Calculated properties

formula & symmetry & system & theory & remark & result \\
\hline
second transition state in the aqueous cleavage of the Si-N bond of Si(CH2SiH3)(OH)2-NHSiH3 (a cluster model of SiCN) by two HF & - & 3 further explicit waters, etchant at 1 mol/L, its parts already together, associative path; at this point: Si-N breaks & B3LYP-D4/C-PCM & - & Si-N bond distance (bond to the leaving group) 2.465 angstrom; imag. freq. (abs. value) 141 cm-1 \\
fluorinated monoclinic HfO2(001), with 7.6 bridging F per nm² & - & C atom (bonded to 3 H and Si; one of 5 alike) of intact adsorbed SiMe3(NHSiMe3), coverage 0.95 per nm² & HSE06 ΔSCF on r2SCAN+rVV10 geometries & not checked against measurements; one of several forms of this termination; the surface is metastable, as it has a lower form & core-level C 1s binding-energy shift (relative to C bonded to 3 H and Si in gaseous SiMe3(NHSiMe3)) 0.13 eV \\
MoN & Pnma & Re migration by the vacancy mechanism, on Mo's site, paired with a vacancy of Mo, axes b < c < a, rich limits set by the pure elements or spontaneous vacancies, ignoring other compounds & optB86b-vdW on r2SCAN geometries & the same calculation in r2SCAN missed its lab check; the perfect host can distort, which makes this less sure; diffusion in real samples may be far faster & Q with thermal equilibrium vacancies (Mo-rich limit) 3.82 eV; Q with thermal equilibrium vacancies (N-rich limit) 2.75 eV \\
the reaction CH3C(O)2CHC(CH3)O* → acac* + O* on Rh(100) & - & acac: acetylacetonate & harmonic transition-state theory on RPBE//rev-vdW-DF2 & - & lg(k_fwd/s⁻¹) at 200 °C 10.3; lg(k_fwd/s⁻¹) at 300 °C 10.7; lg(k_fwd/s⁻¹) at 400 °C 11.1; base-10 logarithm of the per-site reverse rate constant in s⁻¹ at 300 °C and unit coverages 3.9 \\
quartz-type GeO2 & - & F–Al defect pair (FO–AlGe), charge -1, spin 1/2, about C1 symmetry, nucleus: O with 2 Ge at 1.73 to 1.76 Å, 3.29 Å from the atom with the most spin & HSE06 & this charge is never the stable one & a_iso(¹⁷O) -12.4 MHz; uniaxial hyperfine constant b of the oxygen-17 nucleus (A∥ = a + 2b) -0.83 MHz; e²qQ/h for ¹⁷O -7.57 MHz; EFG asymmetry parameter η 0.57; net unpaired spin inside the atomic Voronoi polyhedron 0.014 electrons; s-orbital spin population in the atom's PAW sphere 0.001 electrons \\
cubic AlAs & F-43m & under a constant hydrostatic pressure of 4 GPa, in tension along [100], other stresses relaxed, stress and strain counted from the hydrostatic state & r²SCAN & past the first instability in r2SCAN & transverse strain ε⊥ orthogonal to [010] and the load under an applied tensile strain of 27.5% -5.9 %; transverse strain ε⊥ orthogonal to [010] and the load under an applied tensile strain of 30% -6.3 %; transverse strain ε⊥ orthogonal to [010] and the load under an applied tensile strain of 32.5% -7.1 %; transverse strain ε⊥ orthogonal to [010] and the load under an applied tensile strain of 35% -8.1 % \\
Ni at the Σ19 (331)[1-10] symmetric tilt grain boundary in fcc Cu & - & substituting for Cu 1.1 Å from the boundary plane, one solute atom per 1.11 nm² & r²SCAN & this method missed its lab check & impurity segregation energy with respect to the substitutional position in bulk Cu (negative = attractive) 0.04 eV \\
bond-breaking step CCCHC(C)O* → CHCC* + CCO* on η2-CuAl(001) (b < c < a) terminated in Al/Cu & - & - & rev-vdW-DF2 & this method missed its lab check; the surface itself rearranges; a much lower path may exist & activation energy from the adsorbed reactant 1.50 eV \\
monoclinic Ga2O3 & - & vacancy–N defect pair (VO–NO), on the O site with 3 Ga neighbours at a mean 1.91 Å and the O site with 4 Ga neighbours at a mean 2.01 Å, net spin 1 μB at charge 0 and 0 μB at charge -1, in a metastable form at charge -1 & DD-r2SCAN & one charge is never the lowest (negative U); the host also self-traps holes; such barriers missed their lab check, and real ones can be far lower & hole capture barrier from Marcus theory (initial charge state -1) 1.67 eV \\
vapor-phase ligand redistribution InF3 + Al(N(CH3)2)3 → In(N(CH3)2)F2 + Al(N(CH3)2)2F & - & - & collision theory for hard spheres 5 Å across & not checked against measurements; no saddle was found, and the real rate may be far lower; the pair may be trapped as a complex & log10 k∞ at 100 °C (upper limit, k∞ in cm³ molecule⁻¹ s⁻¹) -9.6; log10 k∞ at 200 °C (upper limit, k∞ in cm³ molecule⁻¹ s⁻¹) -9.6; log10 k∞ at 300 °C (upper limit, k∞ in cm³ molecule⁻¹ s⁻¹) -9.5; log10 k∞ at 400 °C (upper limit, k∞ in cm³ molecule⁻¹ s⁻¹) -9.5 \\
an extra Fe atom in amorphous HfO2 & - & charge -1, Fermi level at mid-gap, mean over cells' lowest sites & HSE06 on r2SCAN geometries & not checked against measurements; a learned potential made the glass; charge or spin leaves the guest in some cells; the glass settled further in some cells; this method may prefer other sites & incorporation energy relative to an isolated Fe atom 0.73 eV \\
gas-phase ion-pair formation e⁻ + Cr(CO)4(NCMe) → Cr(CO)3(NCMe)⁻ + CO⁺ + e⁻ & - & NCMe: acetonitrile & r2SCAN-D4//ωB97X-D3(BJ) & not checked against measurements & Eth (thermochemical, 0 K) 13.42 eV \\
interstitial oxygen in amorphous indium gallium zinc oxide (In:Ga:Zn = 2:1:1) & - & at a site where it rests at charge 0 as a peroxide ion, with O bonded to In at 2.18 Å, Ga at 2.19 Å, In at 2.24 Å, and O bonded to In at 2.11 Å & HISS & a learned potential made the glass; not checked against measurements, and a related check on crystals missed; a single hole may be bound too weakly; one site in one model; a lower form of another sort isn't counted & U_eff -1.77 eV \\
H abstraction from SiH4* forming SiH3* and H* on Ru(10-15) functionalized with 1.8 acac per nm² & - & 1.69 nm² cell, acac: acetylacetonate & RPBE//rev-vdW-DF2 & an adsorbed state may be short-lived; it may split as it lands & activation energy from the adsorbed reactant 0.00 eV \\
C/1H-WS2 (one C atom, pristine free-standing monolayer) & - & - & r2SCAN+rVV10 & r2SCAN+rVV10 missed the one such barrier measured; the top is a crossing of two spin states, not a saddle & relative energy ΔE at the permeation TS (vs. free atom) -0.78 eV \\
extra iron atom in CH2-bridged organosilicate glass (SiCOH) with a CH2 bridge fraction of 0.25 & - & mean over cells' lowest sites & PBEsol on r2SCAN geometries & not checked against measurements; the glass is a bond-switching model & ε(2+/+) − Ev 1.15 eV; ε(+/0) − Ev 2.40 eV; acceptor ionization energy (0/−) 3.78 eV \\
V_O–H complex near the Al2SiO5/GaN(0001) interface & - & 0.8 Å into the amorphous Al2SiO5 from interface 1, the Ga face, (0001), of GaN against Al2SiO5 & HSE06 & one site in one model; a lower structure may be missing; the passivant doesn't stay bonded at the defect; not checked against measurements & Eb(H) at constant q = +2 (vs. free H atom, Eb > 0 means bound) 0.64 eV; binding energy relative to an isolated H atom (positive if bound) with the Fermi level at the valence band maximum of GaN 4.75 eV; binding energy with respect to free atomic hydrogen for a mid-gap Fermi level in GaN (positive means favourable) 3.15 eV \\
layered hexagonal (held flat) ZnO with Ca on 8.33% of the cation sites & - & clamped to the wurtzite phase's (0001) plane at +1% biaxial strain, one quasi-random Zn44Ca4O48 cell & HSE06 on r2SCAN+rVV10 geometries & this method missed its lab check & calculated bandgap energy (counting any defect levels) 3.10 eV \\
α-cristobalite SiO2(101) with 4.9 single silanols per nm² & - & band of the torsion of OH bonded to Si (one mode per cell) at the reacting site before the step O-HfCl3* + H2Se → O-HfCl2(SeH)* + HCl (earlier: HfCl4 binds at O-H and loses Cl as HCl), 1.6 nm² cell & r2SCAN+rVV10 & not checked against measurements & surface-normal component of the infrared intensity per cell 3.5 km/mol \\
oxygen vacancy near the a-La2O3/a-HfO2 interface & - & 5.2 Å into the amorphous HfO2 from interface 2, at a site bonded to 3 Hf & HSE06 & one site in one model; a metastable level; the glass itself may hold the carrier; includes a wider rearrangement of the stack; not converged with the cell's size; a lower structure may be missing; this method missed its lab check & +2/+1 trap level above the valence band edge of amorphous La2O3 3.87 eV; separation between the amorphous La2O3 conduction-band edge and the +2/+1 trap level, EC − Et 0.85 eV; +2/+1 trap level above the valence band edge of amorphous HfO2 4.62 eV; separation between the amorphous HfO2 conduction-band edge and the +2/+1 trap level, EC − Et 0.93 eV \\
initially bare diamond(100), with symmetric dimers (2×1), then modified (added F: 2.0 per nm²) & - & recoil ejection of F from the surface, kick along the outward normal to the F atom, which has 1 F-C bond to the surface and is outermost, 1.01 nm² cell at 0 K, one trajectory after a recoil of 5.804 eV & r2SCAN molecular dynamics & - & increase in potential energy at t = 7.44 fs 1.72 eV; increase in potential energy at t = 17.06 fs 3.52 eV; increase in potential energy at t = 30.3 fs 4.41 eV; increase in potential energy at t = 45.85 fs 4.57 eV \\
cubic BN & F-43m & vacancy–C defect pair (VB–CB), charge +1, spin 3/2, about Cs symmetry, nucleus: B with 4 N at 1.53 to 1.58 Å, 1.53 Å from the atom with the most spin & r2SCAN on HSE06 geometries & in a test radical the isotropic part was over 25% off the all-electron value & isotropic ¹¹B hyperfine coupling constant -7.73 MHz; b(¹¹B) (A∥ = a + 2b) 1.04 MHz \\
Pca2₁ HfO2 with 6.25% Nd on cation sites, compensated by vacancies on 1.56% of O sites & - & (111) film at +2% biaxial strain, one quasi-random Hf30Nd2O63 cell, uniform polarization reversal with oxygen crossing the cation planes, through Pbcm & r2SCAN+rVV10 & - & mean anion shift relative to the cation sublattice 0.749 angstrom; effective charge of an anion over its travel -2.04 e \\
reaction IrCl* → Ir* + Cl* on Al/Ir-terminated IrAl(110) precovered with 6.8 Al(CH3) per nm² & - & 1.02 nm² cell & harmonic transition-state theory on rev-vdW-DF2 & this method missed its lab check on clean surfaces' barriers; the layer rearranges into a higher form than its reference, and a lower one may exist; an adsorbed state may be short-lived; only an estimate, as no saddle converged & base-10 logarithm of the per-site reverse rate constant in s⁻¹ at 300 °C and unit coverages 11.4 \\
non-crystalline In2O3 & - & O atom (bonded to 3 In; 3.11 Å from the defect) at an O vacancy with one H 2.8 Å away (charge -1; as H on metal; the missing O was bonded to 4 In; the metals nearest to the vacant site are In at 1.8 Å, In at 2.1 Å, In at 2.1 Å, In at 2.6 Å and In at 3.7 Å) & HSE06 on r2SCAN geometries & such values missed their lab check; a learned potential made the glass; it may ionize in a larger cell; metals trap two of the electrons, and in HSE06 such forms are almost never as stable as charge +1 & C_Q(¹⁷O) 6.27 MHz \\
one Sr atom on free-standing monolayer 1T-HfS2 with one S vacancy in the upper face & - & where it lands from above, in a periodic sheet of 47 atoms & r2SCAN+rVV10 & the spin state depends on the k-mesh & E_HOMO − E_vac (atom side) -4.03 eV; LUMO energy relative to the vacuum level on the atom's side -3.93 eV \\
orthorhombic Ni2Si & Pnma & Cl hopping between interstitial positions, in the slowest direction, along [001] & r2SCAN+rVV10 + harmonic transition-state theory on rescaled r2SCAN geometries and vibrations & not checked against measurements; the small cell strains the interstitial, raising its energy; the small cell strains the saddle, raising its energy; an unconverged hop may be higher; most of the impurity would be trapped at vacancies, so a measured diffusivity would be lower & log10 diffusivity (m²/s, T = 100 °C) -18.0; log10 diffusivity (m²/s, T = 400 °C) -13.0; log10 diffusivity (m²/s, T = 800 °C) -10.7; apparent activation energy of the diffusion coefficient at 400 °C 0.83 eV; log₁₀[D₀/(m² s⁻¹)] at 400 °C -6.8 \\
non-crystalline In-Zn oxide of metal composition In:Zn = 1:5 & - & In atom (bonded to 6 O at 2.16 to 2.24 Å), defect-free, quenched sample 3 & LAK on r2SCAN geometries & such values missed their lab check, which had only other elements; a learned potential made the glass & QCC C_Q for In-115 173 MHz \\
AlN(10-10) with coadsorbed OH and H, one on each first-layer Al and N atom, respectively & - & F atom (in F6W; bonded to W, and to Al of the surface; one of 2 alike) of reacted WF6 (turned into F6OW (with O from the slab, on Al)), coverage 1.08 per nm² & HSE06 ΔSCF on r2SCAN+rVV10 geometries & its lab check passed, but had no case like this; the surface is metastable, as it has a lower form; other products may be lower & binding energy Eb of the fluorine 1s level with respect to the vacuum level of the surface without adsorbates (calibrated to one measured line) 690.47 eV \\
GaN & - & Rh at an interstitial site (Rh_i), charge +2, spin 1/2, about Cs symmetry, nucleus: Ga with 4 N at 1.94 Å, 4.19 Å from the atom with the most spin & PBEsol on HSE06 geometries & - & ⁶⁹Ga quadrupolar coupling constant CQ 12.0 MHz; net unpaired spin inside the atomic Voronoi polyhedron 0.029 electrons \\
4H-SiC & - & Cl–As defect pair (ClC–AsSi), on the hexagonal site of Si and the quasi-cubic site of C, net spin 0 μB at charge +2 and 1 μB at charge +1, in a metastable form at charge +1 & HSE06 & such values missed their lab check & energy released on relaxing charge state +2 from the equilibrium geometry of charge state +1 to its own 0.68 eV; dimensionless Huang–Rhys coupling constant S for the defect relaxing in charge state +2 from its charge +1 geometry 13; accepting-mode phonon energy ħΩ for charge state +2, along the +2/+1 configuration coordinate 48 meV; energy released on relaxing charge state +1 from the equilibrium geometry of charge state +2 to its own 0.36 eV; dimensionless Huang–Rhys coupling constant S for the defect relaxing in charge state +1 from its charge +2 geometry 7.4; accepting-mode phonon energy ħΩ for charge state +1, along the +2/+1 configuration coordinate 40 meV \\
single Ni adatom at a close-packed step on the Ag(100) surface & - & - & RPBE & the adatom is metastable, as it's lower once it enters or rearranges the surface; functionals disagree on its spin & energy at the lower step edge relative to the terrace -0.263 eV \\